Simulation summary

When InAlN2 [P3m1] (temperature: 300, mass of: In, mass: 69.7) is calculated with Boltzmann equation in r²SCAN, with In's mass set to 69.7, the r2SCAN Boltzmann-transport lattice thermal conductivity κ_lat at 300 K, averaged over x, y and z, with the mass of one element artificially changed is 94.14 W/(m·K), the maximum directional κL at 300 K from the r2SCAN phonon Boltzmann transport equation with one element's mass modified is 103.87 W/(m·K), the lowest directional κL at 300 K (r2SCAN, phonon BTE, mass of one element altered) is 74.68 W/(m·K), the r2SCAN-BTE phonon thermal conductivity anisotropy factor (highest/lowest direction) at 300 K after changing the atomic mass of one element is 1.39, the isotopically pure average lattice thermal conductivity at 300 K (r2SCAN, BTE, one element's mass changed) is 94.63 W/(m·K) and the mean relative phonon linewidth at 300 K (BTE, r2SCAN, one element's mass changed) is 0.40 %.
We ran Boltzmann equation in r²SCAN+rVV10, with Zn's mass set to 115 on Mg3ZnSe4 [Pmn21] (temperature: 300, mass of: Zn, mass: 115.0) and found that its r2SCAN Boltzmann-transport lattice thermal conductivity κ_lat at 300 K, averaged over x, y and z, with the mass of one element artificially changed is 7.88 W/(m·K), its maximum directional κL at 300 K from the r2SCAN phonon Boltzmann transport equation with one element's mass modified is 8.30 W/(m·K), its lowest directional κL at 300 K (r2SCAN, phonon BTE, mass of one element altered) is 7.26 W/(m·K), its r2SCAN-BTE phonon thermal conductivity anisotropy factor (highest/lowest direction) at 300 K after changing the atomic mass of one element is 1.14, its isotopically pure average lattice thermal conductivity at 300 K (r2SCAN, BTE, one element's mass changed) is 8.31 W/(m·K) and its mean relative phonon linewidth at 300 K (BTE, r2SCAN, one element's mass changed) is 0.83 %.
We ran Boltzmann equation in r²SCAN, with Ba's mass set to 24 on BaW2O6 [C2/m] (temperature: 300, mass of: Ba, mass: 24.0) and found that its r2SCAN Boltzmann-transport lattice thermal conductivity κ_lat at 300 K, averaged over x, y and z, with the mass of one element artificially changed is 6.14 W/(m·K), its maximum directional κL at 300 K from the r2SCAN phonon Boltzmann transport equation with one element's mass modified is 7.79 W/(m·K), its lowest directional κL at 300 K (r2SCAN, phonon BTE, mass of one element altered) is 3.46 W/(m·K), its r2SCAN-BTE phonon thermal conductivity anisotropy factor (highest/lowest direction) at 300 K after changing the atomic mass of one element is 2.25, its isotopically pure average lattice thermal conductivity at 300 K (r2SCAN, BTE, one element's mass changed) is 6.16 W/(m·K) and its mean relative phonon linewidth at 300 K (BTE, r2SCAN, one element's mass changed) is 2.04 %.
When HgCd3S4 [Pmn21] (temperature: 300, mass of: Hg, mass: 112.4) is calculated with Boltzmann equation in r²SCAN, with Hg's mass set to 112.4, the r2SCAN Boltzmann-transport lattice thermal conductivity κ_lat at 300 K, averaged over x, y and z, with the mass of one element artificially changed is 3.33 W/(m·K), the maximum directional κL at 300 K from the r2SCAN phonon Boltzmann transport equation with one element's mass modified is 3.49 W/(m·K), the lowest directional κL at 300 K (r2SCAN, phonon BTE, mass of one element altered) is 3.15 W/(m·K), the r2SCAN-BTE phonon thermal conductivity anisotropy factor (highest/lowest direction) at 300 K after changing the atomic mass of one element is 1.11, the isotopically pure average lattice thermal conductivity at 300 K (r2SCAN, BTE, one element's mass changed) is 3.38 W/(m·K) and the mean relative phonon linewidth at 300 K (BTE, r2SCAN, one element's mass changed) is 1.86 %.
When Mg2HgTe3 [Imm2] (temperature: 300, mass of: Hg, mass: 24.3) is calculated with Boltzmann equation in r²SCAN, with Hg's mass set to 24.3, the r2SCAN Boltzmann-transport lattice thermal conductivity κ_lat at 300 K, averaged over x, y and z, with the mass of one element artificially changed is 4.96 W/(m·K), the maximum directional κL at 300 K from the r2SCAN phonon Boltzmann transport equation with one element's mass modified is 5.14 W/(m·K), the lowest directional κL at 300 K (r2SCAN, phonon BTE, mass of one element altered) is 4.73 W/(m·K), the r2SCAN-BTE phonon thermal conductivity anisotropy factor (highest/lowest direction) at 300 K after changing the atomic mass of one element is 1.09, the isotopically pure average lattice thermal conductivity at 300 K (r2SCAN, BTE, one element's mass changed) is 5.04 W/(m·K) and the mean relative phonon linewidth at 300 K (BTE, r2SCAN, one element's mass changed) is 2.70 %.
We ran Boltzmann equation in r²SCAN, with Mg's mass set to 112.4 on MgTe [F-43m] (temperature: 300, mass of: Mg, mass: 112.4) and found that its r2SCAN Boltzmann-transport lattice thermal conductivity κ_lat at 300 K, averaged over x, y and z, with the mass of one element artificially changed is 9.21 W/(m·K), its maximum directional κL at 300 K from the r2SCAN phonon Boltzmann transport equation with one element's mass modified is 9.21 W/(m·K), its lowest directional κL at 300 K (r2SCAN, phonon BTE, mass of one element altered) is 9.21 W/(m·K), its r2SCAN-BTE phonon thermal conductivity anisotropy factor (highest/lowest direction) at 300 K after changing the atomic mass of one element is 1.00, its isotopically pure average lattice thermal conductivity at 300 K (r2SCAN, BTE, one element's mass changed) is 9.63 W/(m·K) and its mean relative phonon linewidth at 300 K (BTE, r2SCAN, one element's mass changed) is 1.20 %.
When CsPd2O3 [R-3m] (temperature: 300, mass of: Cs, mass: 23.0) is calculated with Boltzmann equation in r²SCAN, with Cs's mass set to 23, the r2SCAN Boltzmann-transport lattice thermal conductivity κ_lat at 300 K, averaged over x, y and z, with the mass of one element artificially changed is 11.60 W/(m·K), the maximum directional κL at 300 K from the r2SCAN phonon Boltzmann transport equation with one element's mass modified is 15.83 W/(m·K), the lowest directional κL at 300 K (r2SCAN, phonon BTE, mass of one element altered) is 3.16 W/(m·K), the r2SCAN-BTE phonon thermal conductivity anisotropy factor (highest/lowest direction) at 300 K after changing the atomic mass of one element is 5.00, the isotopically pure average lattice thermal conductivity at 300 K (r2SCAN, BTE, one element's mass changed) is 12.25 W/(m·K) and the mean relative phonon linewidth at 300 K (BTE, r2SCAN, one element's mass changed) is 1.08 %.
When Mg2GaAsN4 [Pmn21] (temperature: 300, mass of: Ga, mass: 114.8) is calculated with Boltzmann equation in r²SCAN, with Ga's mass set to 114.8, the r2SCAN Boltzmann-transport lattice thermal conductivity κ_lat at 300 K, averaged over x, y and z, with the mass of one element artificially changed is 49.05 W/(m·K), the maximum directional κL at 300 K from the r2SCAN phonon Boltzmann transport equation with one element's mass modified is 54.66 W/(m·K), the lowest directional κL at 300 K (r2SCAN, phonon BTE, mass of one element altered) is 38.03 W/(m·K), the r2SCAN-BTE phonon thermal conductivity anisotropy factor (highest/lowest direction) at 300 K after changing the atomic mass of one element is 1.44, the isotopically pure average lattice thermal conductivity at 300 K (r2SCAN, BTE, one element's mass changed) is 51.29 W/(m·K) and the mean relative phonon linewidth at 300 K (BTE, r2SCAN, one element's mass changed) is 0.53 %.
We ran Boltzmann equation in r²SCAN, with Nb's mass set to 50.9 on Ca5NbN5 [Pbcm] (temperature: 300, mass of: Nb, mass: 50.9) and found that its r2SCAN Boltzmann-transport lattice thermal conductivity κ_lat at 300 K, averaged over x, y and z, with the mass of one element artificially changed is 4.46 W/(m·K), its maximum directional κL at 300 K from the r2SCAN phonon Boltzmann transport equation with one element's mass modified is 5.46 W/(m·K), its lowest directional κL at 300 K (r2SCAN, phonon BTE, mass of one element altered) is 3.78 W/(m·K), its r2SCAN-BTE phonon thermal conductivity anisotropy factor (highest/lowest direction) at 300 K after changing the atomic mass of one element is 1.45, its isotopically pure average lattice thermal conductivity at 300 K (r2SCAN, BTE, one element's mass changed) is 4.53 W/(m·K) and its mean relative phonon linewidth at 300 K (BTE, r2SCAN, one element's mass changed) is 1.85 %.
We ran Boltzmann equation in r²SCAN+rVV10, with Mg's mass set to 96 on MgMoN2 [P63/mmc] (temperature: 300, grain: 20, mass of: Mg, mass: 96.0) and found that its r2SCAN Boltzmann-transport lattice thermal conductivity κ_lat at 300 K, averaged over x, y and z, with the mass of one element artificially changed is 44.11 W/(m·K), its maximum directional κL at 300 K from the r2SCAN phonon Boltzmann transport equation with one element's mass modified is 51.15 W/(m·K), its lowest directional κL at 300 K (r2SCAN, phonon BTE, mass of one element altered) is 30.04 W/(m·K), its r2SCAN-BTE phonon thermal conductivity anisotropy factor (highest/lowest direction) at 300 K after changing the atomic mass of one element is 1.70, its isotopically pure average lattice thermal conductivity at 300 K (r2SCAN, BTE, one element's mass changed) is 67.86 W/(m·K) and its mean relative phonon linewidth at 300 K (BTE, r2SCAN, one element's mass changed) is 0.31 %.
We ran Boltzmann equation in r²SCAN, with Cd's mass set to 65.4 on cadmium cobaltite [Fd-3m] (temperature: 300, mass of: Cd, mass: 65.4) and found that its r2SCAN Boltzmann-transport lattice thermal conductivity κ_lat at 300 K, averaged over x, y and z, with the mass of one element artificially changed is 25.57 W/(m·K), its maximum directional κL at 300 K from the r2SCAN phonon Boltzmann transport equation with one element's mass modified is 25.57 W/(m·K), its lowest directional κL at 300 K (r2SCAN, phonon BTE, mass of one element altered) is 25.57 W/(m·K), its r2SCAN-BTE phonon thermal conductivity anisotropy factor (highest/lowest direction) at 300 K after changing the atomic mass of one element is 1.00, its isotopically pure average lattice thermal conductivity at 300 K (r2SCAN, BTE, one element's mass changed) is 25.93 W/(m·K) and its mean relative phonon linewidth at 300 K (BTE, r2SCAN, one element's mass changed) is 0.51 %.
We ran Boltzmann equation in r²SCAN, with Sr's mass set to 40.1 on double perovskite Sr2CaUO6 (temperature: 300, mass of: Sr, mass: 40.1) and found that its r2SCAN Boltzmann-transport lattice thermal conductivity κ_lat at 300 K, averaged over x, y and z, with the mass of one element artificially changed is 3.34 W/(m·K), its maximum directional κL at 300 K from the r2SCAN phonon Boltzmann transport equation with one element's mass modified is 3.54 W/(m·K), its lowest directional κL at 300 K (r2SCAN, phonon BTE, mass of one element altered) is 3.22 W/(m·K), its r2SCAN-BTE phonon thermal conductivity anisotropy factor (highest/lowest direction) at 300 K after changing the atomic mass of one element is 1.10, its isotopically pure average lattice thermal conductivity at 300 K (r2SCAN, BTE, one element's mass changed) is 3.35 W/(m·K) and its mean relative phonon linewidth at 300 K (BTE, r2SCAN, one element's mass changed) is 3.11 %.
When HgGa4As4Se [R3m] (temperature: 300, mass of: Hg, mass: 69.7) is calculated with Boltzmann equation in r²SCAN, with Hg's mass set to 69.7, the r2SCAN Boltzmann-transport lattice thermal conductivity κ_lat at 300 K, averaged over x, y and z, with the mass of one element artificially changed is 4.63 W/(m·K), the maximum directional κL at 300 K from the r2SCAN phonon Boltzmann transport equation with one element's mass modified is 5.87 W/(m·K), the lowest directional κL at 300 K (r2SCAN, phonon BTE, mass of one element altered) is 2.15 W/(m·K), the r2SCAN-BTE phonon thermal conductivity anisotropy factor (highest/lowest direction) at 300 K after changing the atomic mass of one element is 2.73, the isotopically pure average lattice thermal conductivity at 300 K (r2SCAN, BTE, one element's mass changed) is 4.69 W/(m·K) and the mean relative phonon linewidth at 300 K (BTE, r2SCAN, one element's mass changed) is 2.37 %.
When HgCdSeS [R3m] (temperature: 300, mass of: Hg, mass: 65.4) is calculated with Boltzmann equation in r²SCAN, with Hg's mass set to 65.4, the r2SCAN Boltzmann-transport lattice thermal conductivity κ_lat at 300 K, averaged over x, y and z, with the mass of one element artificially changed is 1.89 W/(m·K), the maximum directional κL at 300 K from the r2SCAN phonon Boltzmann transport equation with one element's mass modified is 1.89 W/(m·K), the lowest directional κL at 300 K (r2SCAN, phonon BTE, mass of one element altered) is 1.89 W/(m·K), the r2SCAN-BTE phonon thermal conductivity anisotropy factor (highest/lowest direction) at 300 K after changing the atomic mass of one element is 1.00, the isotopically pure average lattice thermal conductivity at 300 K (r2SCAN, BTE, one element's mass changed) is 1.89 W/(m·K) and the mean relative phonon linewidth at 300 K (BTE, r2SCAN, one element's mass changed) is 7.35 %.
We ran Boltzmann equation in r²SCAN, with Se's mass set to 32.1 on CdZnSe2 [P-4m2] (temperature: 300, grain: 20, mass of: Se, mass: 32.1) and found that its r2SCAN Boltzmann-transport lattice thermal conductivity κ_lat at 300 K, averaged over x, y and z, with the mass of one element artificially changed is 10.63 W/(m·K), its maximum directional κL at 300 K from the r2SCAN phonon Boltzmann transport equation with one element's mass modified is 11.01 W/(m·K), its lowest directional κL at 300 K (r2SCAN, phonon BTE, mass of one element altered) is 9.88 W/(m·K), its r2SCAN-BTE phonon thermal conductivity anisotropy factor (highest/lowest direction) at 300 K after changing the atomic mass of one element is 1.11, its isotopically pure average lattice thermal conductivity at 300 K (r2SCAN, BTE, one element's mass changed) is 11.29 W/(m·K) and its mean relative phonon linewidth at 300 K (BTE, r2SCAN, one element's mass changed) is 0.91 %.
When CdZnTeSe [R3m] (temperature: 300, mass of: Zn, mass: 112.4) is calculated with Boltzmann equation in r²SCAN+rVV10, with Zn's mass set to 112.4, the r2SCAN Boltzmann-transport lattice thermal conductivity κ_lat at 300 K, averaged over x, y and z, with the mass of one element artificially changed is 6.91 W/(m·K), the maximum directional κL at 300 K from the r2SCAN phonon Boltzmann transport equation with one element's mass modified is 7.01 W/(m·K), the lowest directional κL at 300 K (r2SCAN, phonon BTE, mass of one element altered) is 6.71 W/(m·K), the r2SCAN-BTE phonon thermal conductivity anisotropy factor (highest/lowest direction) at 300 K after changing the atomic mass of one element is 1.04, the isotopically pure average lattice thermal conductivity at 300 K (r2SCAN, BTE, one element's mass changed) is 7.04 W/(m·K) and the mean relative phonon linewidth at 300 K (BTE, r2SCAN, one element's mass changed) is 2.16 %.
We ran Boltzmann equation in r²SCAN, with Te's mass set to 32 on MgHgTe2 [P-4m2] (temperature: 300, mass of: Te, mass: 32.0) and found that its r2SCAN Boltzmann-transport lattice thermal conductivity κ_lat at 300 K, averaged over x, y and z, with the mass of one element artificially changed is 1.78 W/(m·K), its maximum directional κL at 300 K from the r2SCAN phonon Boltzmann transport equation with one element's mass modified is 2.09 W/(m·K), its lowest directional κL at 300 K (r2SCAN, phonon BTE, mass of one element altered) is 1.15 W/(m·K), its r2SCAN-BTE phonon thermal conductivity anisotropy factor (highest/lowest direction) at 300 K after changing the atomic mass of one element is 1.82, its isotopically pure average lattice thermal conductivity at 300 K (r2SCAN, BTE, one element's mass changed) is 1.80 W/(m·K) and its mean relative phonon linewidth at 300 K (BTE, r2SCAN, one element's mass changed) is 3.46 %.
We ran Boltzmann equation in r²SCAN, with Al's mass set to 87.6 on Al2Ge2O7 [C2/c] (temperature: 300, mass of: Al, mass: 87.6) and found that its r2SCAN Boltzmann-transport lattice thermal conductivity κ_lat at 300 K, averaged over x, y and z, with the mass of one element artificially changed is 11.67 W/(m·K), its maximum directional κL at 300 K from the r2SCAN phonon Boltzmann transport equation with one element's mass modified is 12.12 W/(m·K), its lowest directional κL at 300 K (r2SCAN, phonon BTE, mass of one element altered) is 10.98 W/(m·K), its r2SCAN-BTE phonon thermal conductivity anisotropy factor (highest/lowest direction) at 300 K after changing the atomic mass of one element is 1.10, its isotopically pure average lattice thermal conductivity at 300 K (r2SCAN, BTE, one element's mass changed) is 11.75 W/(m·K) and its mean relative phonon linewidth at 300 K (BTE, r2SCAN, one element's mass changed) is 1.38 %.
When Sc4SeS5 [C2/m] (temperature: 300, mass of: Se, mass: 127.6) is calculated with Boltzmann equation in r²SCAN, with Se's mass set to 127.6, the r2SCAN Boltzmann-transport lattice thermal conductivity κ_lat at 300 K, averaged over x, y and z, with the mass of one element artificially changed is 4.79 W/(m·K), the maximum directional κL at 300 K from the r2SCAN phonon Boltzmann transport equation with one element's mass modified is 7.63 W/(m·K), the lowest directional κL at 300 K (r2SCAN, phonon BTE, mass of one element altered) is 2.60 W/(m·K), the r2SCAN-BTE phonon thermal conductivity anisotropy factor (highest/lowest direction) at 300 K after changing the atomic mass of one element is 2.93, the isotopically pure average lattice thermal conductivity at 300 K (r2SCAN, BTE, one element's mass changed) is 4.84 W/(m·K) and the mean relative phonon linewidth at 300 K (BTE, r2SCAN, one element's mass changed) is 1.50 %.
We ran Boltzmann equation in r²SCAN, with Sn's mass set to 65.4 on olivine-type Mg2SnS4 (temperature: 300, mass of: Sn, mass: 65.4) and found that its r2SCAN Boltzmann-transport lattice thermal conductivity κ_lat at 300 K, averaged over x, y and z, with the mass of one element artificially changed is 2.98 W/(m·K), its maximum directional κL at 300 K from the r2SCAN phonon Boltzmann transport equation with one element's mass modified is 3.81 W/(m·K), its lowest directional κL at 300 K (r2SCAN, phonon BTE, mass of one element altered) is 2.04 W/(m·K), its r2SCAN-BTE phonon thermal conductivity anisotropy factor (highest/lowest direction) at 300 K after changing the atomic mass of one element is 1.86, its isotopically pure average lattice thermal conductivity at 300 K (r2SCAN, BTE, one element's mass changed) is 3.02 W/(m·K) and its mean relative phonon linewidth at 300 K (BTE, r2SCAN, one element's mass changed) is 2.14 %.
When AgMn4Se8 [F-43m] (temperature: 300, mass of: Ag, mass: 24.0) is calculated with Boltzmann equation in r²SCAN, with Ag's mass set to 24 (remark: without scattering by electrons or spins; metallic, and in good metals electrons carry most of the heat; the lattice part leaves out scattering by electrons, so may be too high), the r2SCAN Boltzmann-transport lattice thermal conductivity κ_lat at 300 K, averaged over x, y and z, with the mass of one element artificially changed is 3.51 W/(m·K), the maximum directional κL at 300 K from the r2SCAN phonon Boltzmann transport equation with one element's mass modified is 3.51 W/(m·K), the lowest directional κL at 300 K (r2SCAN, phonon BTE, mass of one element altered) is 3.51 W/(m·K), the r2SCAN-BTE phonon thermal conductivity anisotropy factor (highest/lowest direction) at 300 K after changing the atomic mass of one element is 1.00, the isotopically pure average lattice thermal conductivity at 300 K (r2SCAN, BTE, one element's mass changed) is 3.56 W/(m·K) and the κL along a at 300 K (BTE, r2SCAN, one element's mass modified) is 3.51 W/(m·K).
When CuIn5Se4S4 [P-42m] (temperature: 300, mass of: S, mass: 79.0) is calculated with Boltzmann equation in r²SCAN, with S's mass set to 79, the r2SCAN Boltzmann-transport lattice thermal conductivity κ_lat at 300 K, averaged over x, y and z, with the mass of one element artificially changed is 3.39 W/(m·K), the maximum directional κL at 300 K from the r2SCAN phonon Boltzmann transport equation with one element's mass modified is 3.60 W/(m·K), the lowest directional κL at 300 K (r2SCAN, phonon BTE, mass of one element altered) is 2.96 W/(m·K), the r2SCAN-BTE phonon thermal conductivity anisotropy factor (highest/lowest direction) at 300 K after changing the atomic mass of one element is 1.22, the isotopically pure average lattice thermal conductivity at 300 K (r2SCAN, BTE, one element's mass changed) is 3.41 W/(m·K) and the mean relative phonon linewidth at 300 K (BTE, r2SCAN, one element's mass changed) is 1.59 %.
We ran Boltzmann equation in r²SCAN, with Ga's mass set to 27 on GaAl2N3 [Cm] (temperature: 300, mass of: Ga, mass: 27.0) and found that its r2SCAN Boltzmann-transport lattice thermal conductivity κ_lat at 300 K, averaged over x, y and z, with the mass of one element artificially changed is 247.73 W/(m·K), its maximum directional κL at 300 K from the r2SCAN phonon Boltzmann transport equation with one element's mass modified is 265.82 W/(m·K), its lowest directional κL at 300 K (r2SCAN, phonon BTE, mass of one element altered) is 229.16 W/(m·K), its r2SCAN-BTE phonon thermal conductivity anisotropy factor (highest/lowest direction) at 300 K after changing the atomic mass of one element is 1.16, its isotopically pure average lattice thermal conductivity at 300 K (r2SCAN, BTE, one element's mass changed) is 252.47 W/(m·K) and its mean relative phonon linewidth at 300 K (BTE, r2SCAN, one element's mass changed) is 0.20 %.
When PtSi3P2 [P1] (temperature: 300, grain: 20, mass of: Pt, mass: 28.1) is calculated with Boltzmann equation in r²SCAN, with Pt's mass set to 28.1, the r2SCAN Boltzmann-transport lattice thermal conductivity κ_lat at 300 K, averaged over x, y and z, with the mass of one element artificially changed is 48.44 W/(m·K), the maximum directional κL at 300 K from the r2SCAN phonon Boltzmann transport equation with one element's mass modified is 51.89 W/(m·K), the lowest directional κL at 300 K (r2SCAN, phonon BTE, mass of one element altered) is 45.52 W/(m·K), the r2SCAN-BTE phonon thermal conductivity anisotropy factor (highest/lowest direction) at 300 K after changing the atomic mass of one element is 1.14, the isotopically pure average lattice thermal conductivity at 300 K (r2SCAN, BTE, one element's mass changed) is 49.29 W/(m·K) and the mean relative phonon linewidth at 300 K (BTE, r2SCAN, one element's mass changed) is 0.25 %.
When Zn3SeS2 [Cc] (temperature: 300, grain: 20, mass of: S, mass: 79.0) is calculated with Boltzmann equation in r²SCAN, with S's mass set to 79, the r2SCAN Boltzmann-transport lattice thermal conductivity κ_lat at 300 K, averaged over x, y and z, with the mass of one element artificially changed is 18.90 W/(m·K), the maximum directional κL at 300 K from the r2SCAN phonon Boltzmann transport equation with one element's mass modified is 19.99 W/(m·K), the lowest directional κL at 300 K (r2SCAN, phonon BTE, mass of one element altered) is 17.94 W/(m·K), the r2SCAN-BTE phonon thermal conductivity anisotropy factor (highest/lowest direction) at 300 K after changing the atomic mass of one element is 1.11, the isotopically pure average lattice thermal conductivity at 300 K (r2SCAN, BTE, one element's mass changed) is 19.79 W/(m·K) and the mean relative phonon linewidth at 300 K (BTE, r2SCAN, one element's mass changed) is 0.77 %.
We ran Boltzmann equation in r²SCAN, with Bi's mass set to 108.2 on BiBO3 [P21/c] (temperature: 300, mass of: Bi, mass: 108.2) and found that its r2SCAN Boltzmann-transport lattice thermal conductivity κ_lat at 300 K, averaged over x, y and z, with the mass of one element artificially changed is 2.18 W/(m·K), its maximum directional κL at 300 K from the r2SCAN phonon Boltzmann transport equation with one element's mass modified is 2.58 W/(m·K), its lowest directional κL at 300 K (r2SCAN, phonon BTE, mass of one element altered) is 1.70 W/(m·K), its r2SCAN-BTE phonon thermal conductivity anisotropy factor (highest/lowest direction) at 300 K after changing the atomic mass of one element is 1.52, its isotopically pure average lattice thermal conductivity at 300 K (r2SCAN, BTE, one element's mass changed) is 2.19 W/(m·K) and its mean relative phonon linewidth at 300 K (BTE, r2SCAN, one element's mass changed) is 3.40 %.
We ran Boltzmann equation in r²SCAN, with Ta's mass set to 92.9 on Cu6TaNbS8 [P-4m2] (temperature: 300, mass of: Ta, mass: 92.9) and found that its r2SCAN Boltzmann-transport lattice thermal conductivity κ_lat at 300 K, averaged over x, y and z, with the mass of one element artificially changed is 4.23 W/(m·K), its maximum directional κL at 300 K from the r2SCAN phonon Boltzmann transport equation with one element's mass modified is 4.27 W/(m·K), its lowest directional κL at 300 K (r2SCAN, phonon BTE, mass of one element altered) is 4.14 W/(m·K), its r2SCAN-BTE phonon thermal conductivity anisotropy factor (highest/lowest direction) at 300 K after changing the atomic mass of one element is 1.03, its isotopically pure average lattice thermal conductivity at 300 K (r2SCAN, BTE, one element's mass changed) is 4.26 W/(m·K) and its mean relative phonon linewidth at 300 K (BTE, r2SCAN, one element's mass changed) is 2.33 %.
We ran Boltzmann equation in r²SCAN, with Zn's mass set to 107.9 on LaZnSbO [P4/nmm] (temperature: 300, mass of: Zn, mass: 107.9) and found that its r2SCAN Boltzmann-transport lattice thermal conductivity κ_lat at 300 K, averaged over x, y and z, with the mass of one element artificially changed is 3.27 W/(m·K), its maximum directional κL at 300 K from the r2SCAN phonon Boltzmann transport equation with one element's mass modified is 4.24 W/(m·K), its lowest directional κL at 300 K (r2SCAN, phonon BTE, mass of one element altered) is 1.34 W/(m·K), its r2SCAN-BTE phonon thermal conductivity anisotropy factor (highest/lowest direction) at 300 K after changing the atomic mass of one element is 3.17, its isotopically pure average lattice thermal conductivity at 300 K (r2SCAN, BTE, one element's mass changed) is 3.29 W/(m·K) and its mean relative phonon linewidth at 300 K (BTE, r2SCAN, one element's mass changed) is 3.18 %.
We ran Boltzmann equation in r²SCAN, with Ge's mass set to 118.7 on stannite copper zinc germanium sulfide (temperature: 300, mass of: Ge, mass: 118.7) and found that its r2SCAN Boltzmann-transport lattice thermal conductivity κ_lat at 300 K, averaged over x, y and z, with the mass of one element artificially changed is 10.32 W/(m·K), its maximum directional κL at 300 K from the r2SCAN phonon Boltzmann transport equation with one element's mass modified is 10.67 W/(m·K), its lowest directional κL at 300 K (r2SCAN, phonon BTE, mass of one element altered) is 9.62 W/(m·K), its r2SCAN-BTE phonon thermal conductivity anisotropy factor (highest/lowest direction) at 300 K after changing the atomic mass of one element is 1.11, its isotopically pure average lattice thermal conductivity at 300 K (r2SCAN, BTE, one element's mass changed) is 10.48 W/(m·K) and its mean relative phonon linewidth at 300 K (BTE, r2SCAN, one element's mass changed) is 1.86 %.
When Ga2Te2S [Cc] (temperature: 300, mass of: S, mass: 79.0) is calculated with Boltzmann equation in r²SCAN+rVV10, with S's mass set to 79, the r2SCAN Boltzmann-transport lattice thermal conductivity κ_lat at 300 K, averaged over x, y and z, with the mass of one element artificially changed is 4.20 W/(m·K), the maximum directional κL at 300 K from the r2SCAN phonon Boltzmann transport equation with one element's mass modified is 5.28 W/(m·K), the lowest directional κL at 300 K (r2SCAN, phonon BTE, mass of one element altered) is 3.40 W/(m·K), the r2SCAN-BTE phonon thermal conductivity anisotropy factor (highest/lowest direction) at 300 K after changing the atomic mass of one element is 1.55, the isotopically pure average lattice thermal conductivity at 300 K (r2SCAN, BTE, one element's mass changed) is 4.25 W/(m·K) and the mean relative phonon linewidth at 300 K (BTE, r2SCAN, one element's mass changed) is 1.25 %.
When chalcopyrite-type zinc germanium phosphide (temperature: 300, mass of: Zn, mass: 9.0) is calculated with Boltzmann equation in r²SCAN, with Zn's mass set to 9, the r2SCAN Boltzmann-transport lattice thermal conductivity κ_lat at 300 K, averaged over x, y and z, with the mass of one element artificially changed is 50.67 W/(m·K), the maximum directional κL at 300 K from the r2SCAN phonon Boltzmann transport equation with one element's mass modified is 50.97 W/(m·K), the lowest directional κL at 300 K (r2SCAN, phonon BTE, mass of one element altered) is 50.53 W/(m·K), the r2SCAN-BTE phonon thermal conductivity anisotropy factor (highest/lowest direction) at 300 K after changing the atomic mass of one element is 1.01, the isotopically pure average lattice thermal conductivity at 300 K (r2SCAN, BTE, one element's mass changed) is 58.03 W/(m·K) and the mean relative phonon linewidth at 300 K (BTE, r2SCAN, one element's mass changed) is 0.36 %.
When InAl2F9 [P-3c1] (temperature: 300, grain: 20, mass of: In, mass: 27.0) is calculated with Boltzmann equation in r²SCAN, with In's mass set to 27, the r2SCAN Boltzmann-transport lattice thermal conductivity κ_lat at 300 K, averaged over x, y and z, with the mass of one element artificially changed is 6.56 W/(m·K), the maximum directional κL at 300 K from the r2SCAN phonon Boltzmann transport equation with one element's mass modified is 8.94 W/(m·K), the lowest directional κL at 300 K (r2SCAN, phonon BTE, mass of one element altered) is 5.37 W/(m·K), the r2SCAN-BTE phonon thermal conductivity anisotropy factor (highest/lowest direction) at 300 K after changing the atomic mass of one element is 1.67, the isotopically pure average lattice thermal conductivity at 300 K (r2SCAN, BTE, one element's mass changed) is 6.56 W/(m·K) and the mean relative phonon linewidth at 300 K (BTE, r2SCAN, one element's mass changed) is 1.74 %.